Simulation summary

Task: estimate the r2SCAN+rVV10 result for an unsupported (-111) nanosheet comprising 6 cationic layers of m-HfO2 (P21/c) (clean surfaces, 2 Lu substituting for Hf and 1 O vacancy per 44 Å² cell, dopants in the central layers) (remark: not checked against measurements).
Answer: solution energy (taking up bixbyite Lu2O3 and giving off monoclinic HfO2) 0.800 eV per Lu and unsigned change in vacuum-level step relative to the undoped film 0.12 eV